DFT results

r2SCAN run on RhPd(11-20) surface (P3m1, #156), 9.5 Å thick finished: work function Φ = 4.78 eV
PBEsol run on Ta2MoPd (P4/mmm), (110) surface, 4.6 Å film finished: work function Φ = 4.48 eV
HSE06 run on FeCo3Ni8(10-10) surface (P-31m, #162), 11.0 Å thick (remark: doubtful: the cells may be in different spin or electronic states, so their differences needn't come from the stated change) finished: work function Φ = 4.25 eV
mBEEF run on Sc5HfZn6 (Cmmm), (010) surface, 7.0 Å film finished: work function Φ = 3.98 eV
r²SCAN+SOC run on Hf5Zn(010) surface (Cmmm, #65), 12.9 Å thick finished: work function Φ = 3.88 eV
LDA run on Zr6CO2(10-10) surface (P-31m, #162), 4.9 Å thick finished: work function Φ = 3.40 eV
HSE06 run on Y2ZrCo2(100) surface (Immm, #71), 5.6 Å thick finished: work function Φ = 3.28 eV
r²SCAN+rVV10 run on NiVO4(001) surface (C2/m, #12), 12.0 Å thick finished: work function Φ = 6.86 eV
vdW-DF2 run on CrMn2Ga(110) surface (P4/mmm, #123), 8.0 Å thick (remark: doubtful) finished: work function Φ = 4.65 eV
MS-PBEl run on SrLaSi4(100) surface (I-4m2, #119), 8.7 Å thick finished: work function Φ = 3.12 eV
PBEsol run on FeSb2 (Pnnm), (001) surface, 4.7 Å film finished: work function Φ = 4.22 eV
HSE06 run on La3Pd(100) surface (Pnma, #62), 3.6 Å thick finished: work function Φ = 2.93 eV